Simulation summary

[PBEsol + Landauer transport] bcc Mo(110) / FeB-type TiSi(010) junction, bottom-to-top order, 14:3 surface-cell match, maximum strain 1.6%, 1° twist between close-packed rows of successive crystals (remark: the same calculation in r2SCAN missed its lab check on sharp joins of pure metals; an idealized interface; a lower structure may exist): area-normalized resistance = 4.87 fΩ m², average electron reflection coefficient, incident from the bottom Mo = 88.5 %, mean electron reflection probability for incidence from the upper TiSi = 46.2 %, conductance per area from the Landauer formula = 0.1384 ×10¹⁵ S/m²
[r²SCAN+rVV10] bare Pnma-NiSi(010) (shortest cell edge along b), Cl atom (bonded to Ti, and to Ni of the surface) of intact adsorbed TiCl4, adsorption density 0.89 nm⁻² (remark: the thin slab distorts; the surface is metastable, as it has a lower form; may be in another magnetic state; at best metastable, as a reacted form is lower): d_Cl-Ti = 2.35 Å, d(Cl–Ni_surf) = 2.28 Å, z − z(top heavy atom of the adsorbate-free surface) = 2.4 Å
[RPBE] Si adatom on CrB-structured LuSi(010) with Lu termination, ideal bulk truncation, energetically most favorable termination (remark: the same calculation in r2SCAN missed its lab check on pure metals' adatoms; this ideal face wouldn't be stable in equilibrium): migration energy along [001] = 1.12 eV, hopping barrier across [001] = 1.92 eV
[ωB97X-D3(BJ)] gaseous GaCl2(OSiMe3)⁻, doublet, anion of: dichloro(trimethylsiloxo)gallium: minimum Ga–Cl distance between central atom and ligand = 2.264 Å, maximum Ga–Cl distance (central atom to ligand) = 2.274 Å, Ga–O separation = 1.842 Å, bond angle ∠(Cl–Ga–Cl) = 107 deg, min ∠Cl-Ga-O = 106 deg, largest Cl–Ga–O bond angle = 107 deg